Calculated properties

- a free-standing (011) film of 8 cation layers cut from polar orthorhombic (Pca21) ZrO2, polar axis c, 1×2 cell, with 3 × (OH⁻ added on the positive face and H⁺ added on the negative face) per 76 Å² cell: r2SCAN+rVV10 (remark: not checked against measurements; includes the effect of the field from its faces' net charge; it may have no barrier to the lower form; rough, as the bare film leaves this phase; only metastable) E(products) − E(reactants) per pair of charges put on the faces when the bare slab takes up H$_2$O -1.424 eV
- polar o-phase (Pca21) Hf$_{0.5}$Zr$_{0.5}$O$_2$ (011) film with 8 layers of metal ions and vacuum on both sides, 1 O removed per 37 Å² on each side and 2 Cl added for each one removed, polar axis along [001], Hf and Zr on alternating planes, faces identified by the as-cut polarization: PBEsol on r2SCAN+rVV10 geometries (remark: not checked against measurements; the film left that phase as it relaxed, and what it became depends on the search; rough, as the bare film leaves this phase) reaction energy relative to the bare film per O replaced by 2 Cl, consuming HCl and releasing H$_2$O (negative if favorable) -1.440 eV
- free-standing (110) slab of tetragonal (P42/nmc) HfO$_2$ with 6 cation layers, Miller indices referred to a 3.6 × 3.6 × 5.2 Å cell, 1 NH$_3$ adsorbed per 26 Å² surface cell on each side: r2SCAN on r2SCAN+rVV10 geometries (remark: not checked against measurements; the film left that phase as it relaxed, and what it became depends on the search; the bare film was held to its symmetry) [E(slab + n NH$_3$) − E(bare slab) − n E(NH$_3$)]/n -2.587 eV